Calculations on a freestanding sheet of Tl4O3 [P21/m] (1 layer) with DFT-LDA (remark: doubtful) yield a directionally averaged hole effective mass (harmonic mean) of 0.385 m_0. With DFT-LDA, we obtain for a (100) slab of Ni5Pd2 [C2/m] (8.0 Å film) a magnetization M of 0.61 Bohr magnetons per atom. Calculations on Cu2HgSiSe4 [I-4] with vdW-DF yield a calculated E_LUMO − E_HOMO of 0.118 eV. With DFT (PBE), we obtain for Cl at the O position (Cl_O) in TeO3 [R-3c] (1 in 24) a unit-cell parameter a of 5.122 Å, a cell length c of 13.46 Å, an average of the 2 shortest interatomic distances from the doping site of 2.401 Å and a relative change in mean atomic volume of 5.254 %. Calculations on the (010) surface of LaTaO4 [Cmc21] (7.5 Å film) with MACE-MPA-0+D3(BJ) (machine-learned potential) yield an E_surf of 0.96 J/m2. With PET-OMat-S (machine-learned potential), we obtain for a neutral vanadium-on-Ni antisite in NiVSi [F-43m] (24-atom cell, from the pure elements) a formation energy of 1.55 eV. Calculations on the (311) surface of SrB6 [Pm-3m] (3.8 Å film) with HSE06 hybrid DFT yield an E_vac − E_CBM of 3.54 eV. With PET-OMAD-S (machine-learned potential), we obtain for a (11-20) slab of ordered CdSe0.5Te0.5 [P3m1] (9.1 Å film) an E_surf of 0.23 J/m2. Calculations on a (010) slab of In2Ga2P3Bi [Cm] (10.2 Å film) with r2SCAN meta-GGA yield an E_vac − E_CBM of 3.95 eV. With DFT (PBEsol), we obtain for a (100) slab of δ′-Ti2N (4.1 Å film) a mean nearest-neighbour (NN) spacing of 2.043 Å, a film thickness (nucleus to nucleus) of 2.353 Å and a smallest interatomic separation of 2.040 Å. With DFT (PBE), we obtain for the (0001) surface of alpha-quartz SiO2 [P3221] (7.3 Å film) an E_vac − E_CBM of 4.97 eV. In experiments on SiO2 (amorphous), the electron affinity is 0.9 eV (300 K, approximate). With DFT (PBEsol), we obtain for the (101) surface of La2BiO2 [I4/mmm] (11.6 Å film) an E_surf of 0.79 J/m2.